When Pd replacing Ge (next to 3 Co and 6 Ti) in TiCoGe (P31m) (1 out of 9) is calculated with LDA (remark: doubtful: it includes the strain energy of another functional's geometry), the substitution energy E_sub is 2.24 eV. We ran r2SCAN+SOC on Zn replacing Sn in Ca5Sn2Sb (Fmmm) (1 out of 8) (remark: doubtful: it includes the strain energy of another functional's geometry) and found that its substitution energy E_sub is 1.66 eV. We ran r2SCAN on Pt replacing Ir (site 1 of 3) in Sr2MgIr4Sb3 (C222) (1 out of 12) and found that its substitution energy E_sub is -0.35 eV. When Si replacing Al (site 2 of 2) in Ag3CuAl2 (P3m1) (1 out of 8) is calculated with OFR2 (remark: doubtful: it includes the strain energy of another functional's geometry), the substitution energy E_sub is 0.76 eV. When Sb replacing Ge in potassium germyl (Pm) (1 out of 6) is calculated with HSE06, the substitution energy E_sub is 1.87 eV. We ran PBEsol on Ga replacing Ni in Cu3Au-type PtNi3 (1 out of 24) and found that its substitution energy E_sub is -1.20 eV. We ran PBEsol on Ga replacing Al (next to 3 Al, 2 Ni and 3 Pt) in PtNi3Cu2Al4 (P3m1) (1 out of 16) and found that its substitution energy E_sub is 0.35 eV. When P substituting for O in Ru4Cu3O12 (Im-3) (1 in 24) is calculated with PBEsol, the substitution energy E_sub is 2.33 eV. When F replacing O (site 2 of 2) in ZnCr2SnO6 (R3) (1 out of 24) is calculated with HSE06 (remark: doubtful: it includes the strain energy of another functional's geometry), the substitution energy E_sub is 1.00 eV. We ran MACE-MPA-0+D3(BJ) (machine-learned potential) on Ge replacing B (site 2 of 4) in B3P2As (Pmm2) (1 out of 12) and found that its substitution energy E_sub is 2.04 eV. We ran HSE06 on Br replacing Te (site 5 of 5) in Zn7Se2Te5 (Cm) (1 out of 15) and found that its substitution energy E_sub is 1.31 eV. We ran r2SCAN+rVV10 on Se replacing P in SrPd3P (Pm) (1 out of 6) and found that its substitution energy E_sub is 0.69 eV. We ran PBEsol on Ta substituting for Hf in MgHfZrZn (P4mm) (1 in 8) and found that its substitution energy E_sub is 0.58 eV. When Au replacing Ni (next to 2 Co, 3 Ni and 6 Si) in Co3Ni3Si4 (Pmm2) (1 out of 12) is calculated with LDA (remark: doubtful: it includes the strain energy of another functional's geometry), the substitution energy E_sub is 1.03 eV. When Zr replacing Hf in Hf2AlGe4 (P-4m2) (1 out of 8) is calculated with PBEsol, the substitution energy E_sub is -0.37 eV. We ran LDA on Pb substituting for As in Pd3As (P1) (1 in 8) (remark: doubtful: it includes the strain energy of another functional's geometry) and found that its substitution energy E_sub is 1.25 eV. When Zn replacing Al (site 1 of 3) in Mg5Al9 (R-3m) (1 out of 36) is calculated with r2SCAN, the substitution energy E_sub is -0.19 eV. We ran HSE06+D3(BJ) on Cl substituting for S (site 2 of 6) in ScAs3S6 (P21/m) (1 in 24) (remark: doubtful: it includes the strain energy of another functional's geometry) and found that its substitution energy E_sub is 0.58 eV. We ran PBEsol on Pb replacing Nb in NbPt2 (Immm) (1 out of 9) and found that its substitution energy E_sub is 3.15 eV. When Zr replacing Hf in Hf2TaRu (P4/mmm) (1 out of 16) is calculated with PBEsol, the substitution energy E_sub is 0.13 eV. We ran PBEsol on vanadium replacing Cr in Ti2CrIr2CoGa2 (P-4m2) (1 out of 4) (remark: doubtful) and found that its substitution energy E_sub is -0.12 eV. We ran PBEsol on Al replacing Si (site 2 of 2) in LaThPt4Si4 (C2/m) (1 out of 12) and found that its substitution energy E_sub is 0.17 eV. We ran HSE06 on Mn replacing Ni in Ni2InO4 (I41/amd) (1 out of 8) (remark: doubtful: the cells may be in different spin or electronic states, so their differences needn't come from the stated change) and found that its substitution energy E_sub is -3.89 eV. When Ge substituting for Sn (site 3 of 3) in Ca2Ag3AlSn4 (C222) (1 in 12) is calculated with PBEsol, the substitution energy E_sub is -0.08 eV.